Formula  Symmetry  System  Theory  Longest Ba bond length in the first coordination shell [Å]
Ba3Ge4  #65  -0.5% biaxial strain in the (001) plane  r²SCAN  3.915